First-principles data

4H-silicon carbide, vanadium incorporated on the silicon sublattice complexed with hydrogen in an interstitial position, 4H polytype, charge 0, spin 1, on the quasi-cubic site of Si, about Cs symmetry, nucleus: Si with 4 C at 1.84 to 1.93 Å, 2.73 Å from the atom with the most spin, mean of 2 alike | HSE06 (remark: the isotropic part lacks core polarization) | isotropic hyperfine interaction with the ²⁹Si nucleus -18.7 MHz | ²⁹Si dipolar hyperfine coupling T (A∥ = a_iso + 2T) -0.91 MHz